Computed values

[r²SCAN with HSE06 band edges] RuGa2 (space group Fddd), interstitial H, in the growth that favours it most: defect formation energy of the +1 charge state for EF at the valence band edge = 1.56 eV, defect formation energy of the 0 charge state for EF at the valence band edge = 2.13 eV
[r²SCAN with HSE06 band edges] In1 S2 Sc1 (space group R-3m, rhombohedral), Mg_Sc, under the most favorable growth conditions for the defect: defect formation energy of the 0 charge state for EF at the valence band edge = 0.68 eV, defect formation energy of the -1 charge state for EF at the valence band edge = 0.68 eV
[r²SCAN with HSE06 band edges] As1 F1 Sr1 Zn1 (space group P4/nmm, tetragonal), V_As, under the most favorable growth conditions for the defect: defect formation energy of the +1 charge state for EF at the valence band edge = 0.42 eV, defect formation energy of the 0 charge state for EF at the valence band edge = 1.91 eV
[r²SCAN+rVV10 with HSE06 band edges] Se8 Sn2 Zr3 (space group C2/m, monoclinic), Sb_Sn, under the most favorable growth conditions for the defect: defect formation energy of the +1 charge state for EF at the valence band edge = -0.03 eV, defect formation energy of the 0 charge state for EF at the valence band edge = 0.85 eV
[r²SCAN with HSE06 band edges] half-Heusler ZrNiSn (space group F-43m), B on Sn's site, in the growth that favours it most: defect formation energy of the +1 charge state for EF at the valence band edge = 3.64 eV, defect formation energy of the 0 charge state for EF at the valence band edge = 3.39 eV, defect formation energy of the -1 charge state for EF at the valence band edge = 3.42 eV
[r²SCAN+rVV10 with HSE06 band edges] In3 Sc2 Se6 Y1 (space group C2/m, monoclinic), In_Y, under the most favorable growth conditions for the defect (remark: further charges may be stable): defect formation energy of the 0 charge state for EF at the valence band edge = 0.51 eV, defect formation energy of the -1 charge state for EF at the valence band edge = 0.63 eV, defect formation energy of the -2 charge state for EF at the valence band edge = 0.75 eV
[r²SCAN+rVV10 with HSE06 band edges] Bi1 Sb1 Te3 (space group P2/m, monoclinic), Sn_Sb, under the most favorable growth conditions for the defect: defect formation energy of the 0 charge state for EF at the valence band edge = 0.26 eV, defect formation energy of the -1 charge state for EF at the valence band edge = 0.26 eV
[r²SCAN with HSE06 band edges] Ba1 Mg1 O8 Si2 Sr2 (space group P-3m1, trigonal), V_Ba, under the most favorable growth conditions for the defect (remark: further charges may be stable): defect formation energy of the -1 charge state for EF at the valence band edge = 5.14 eV, defect formation energy of the -2 charge state for EF at the valence band edge = 6.84 eV
[r²SCAN with HSE06 band edges] Mg3 O4 Zn1 (space group P4/mmm, tetragonal), Li_Mg, 2h position, fractional coordinates 0.5, 0.5, 0.25, optimal growth conditions for forming this defect (remark: further charges may be stable): defect formation energy of the 0 charge state for EF at the valence band edge = 1.21 eV, defect formation energy of the -1 charge state for EF at the valence band edge = 1.68 eV
[r²SCAN+rVV10 with HSE06 band edges] Sn2TeS3 (space group C2/m), interstitial Te, in the growth that favours it most (remark: further charges may be stable): defect formation energy of the 0 charge state for EF at the valence band edge = 1.24 eV
[r²SCAN with HSE06 band edges] orthorhombic perovskite scandium aluminate, Mg_Al, under the most favorable growth conditions for the defect (remark: further charges may be stable): defect formation energy of the +1 charge state for EF at the valence band edge = 3.09 eV, defect formation energy of the 0 charge state for EF at the valence band edge = 2.48 eV, defect formation energy of the -1 charge state for EF at the valence band edge = 3.32 eV
[r²SCAN+rVV10 with HSE06 band edges] Bi3 In1 Se8 Sn2 (space group C2/m, monoclinic), Pb_Bi, Wyckoff position 4i (0.35, 0, 0.14), at the chemical potential limit that most favours the defect: defect formation energy of the 0 charge state for EF at the valence band edge = 0.63 eV, defect formation energy of the -1 charge state for EF at the valence band edge = 0.63 eV